Simulation summary

CsMnC3N3 (space group Fm-3m), -1.5% uniaxial strain along [111]
functional: PET-OMat-S (machine-learned potential)
mean atomic volume: 16 Å3/atom

NaTbSe2 (space group R-3m), +1.5% biaxial strain in the (11-20) plane
functional: PBEsol
mean atomic volume: 26 Å3/atom

MnRhNiGa (space group Pmmm)
functional: SevenNet-0 (machine-learned potential)
mean atomic volume: 13 Å3/atom

TaNbVN3 (space group P3m1)
functional: r2SCAN
mean atomic volume: 10 Å3/atom

PtCuGaAl (space group F-43m)
functional: PBEsol
mean atomic volume: 14 Å3/atom

MnCo2PdNi4 (space group P-4m2)
functional: SevenNet-l3i5 (machine-learned potential)
mean atomic volume: 12 Å3/atom

BeMgGe2As4 (space group I-42m)
functional: r2SCAN
mean atomic volume: 22 Å3/atom

YI3O9 (space group P21/c)
functional: CHGNet 0.3.0 (machine-learned potential)
mean atomic volume: 16 Å3/atom

Zn2Cd3Hg3Se2Te6 (space group P1)
functional: HSE06
mean atomic volume: 32 Å3/atom

In3AsS3 (space group Cm), -0.75% biaxial strain in the (010) plane
functional: HSE06
mean atomic volume: 28 Å3/atom

HfSnS2Se2 (space group P2/m)
functional: vdW-DF2
mean atomic volume: 27 Å3/atom

Hf2Ti3CN4 (space group I4mm), -2% biaxial strain in the (110) plane
functional: PBEsol
mean atomic volume: 10 Å3/atom